First-principles data

[r2SCAN] Zr2Pd2Cu2GaAl [P-4m2], neutral Al-on-Ga antisite, 32-atom cell: DOS near EF (about ±0.4 eV) = 0.391 states/eV per atom
[HSE06] Sr4Mg3 [#139], (110) surface, t_film = 8.6 Å: DOS near EF (about ±0.2 eV) = 0.763 states/eV per atom
[PBEsol] TiBi2 [#70], (010) surface, t_film = 10.1 Å: work function Φ = 4.14 eV
[PBEsol] SrAu2ZnGa [#119], (100) surface, t_film = 8.6 Å: specific surface energy = 0.94 J m⁻²
[MS-B86bl] HfTiSn [#189]: formation energy = -0.41 eV atom⁻¹
[HSE06] Tl2Se5, slab model of the (010) surface, t ≈ 12 Å, outermost Se atoms replaced with Te: calculated direct band gap = 0.883 eV
[r2SCAN+SOC] TiNb2Si5Ge [#5]: mean atomic volume = 14.6 Å³ per atom
[PET-MAD-S 1.6 (machine-learned potential)] ZrTaSi [P4/nmm], (100) surface, 7.6 Å film: specific surface energy = 2.46 J m⁻²
[r2SCAN+rVV10] Nb2PtSi2 [#127], Au_{Pt} defect, 1 out of 6: ΔE_sub = 1.68 eV
[r2SCAN] Li7AuN2 [#65], Si_{N} defect, 1 out of 12: relative change in volume per atom = 0.573 %
[optB88-vdW] Hf2PdAg3 [#99], neutral Ag_{Hf} defect (next to 9 Ag and 1 Pd), 24-atom cell, chemical potentials of the pure elements (remark: doubtful: it includes the strain energy of another functional's geometry): E_f = 0.44 eV
[HSEsol] Ta2Ge [#62], (100) surface, t_film = 6.8 Å: calculated Eg = 0.00 eV; vs measured: bulk Ta2Ge (phase not stated): band gap = 0 eV (a metal, no gap)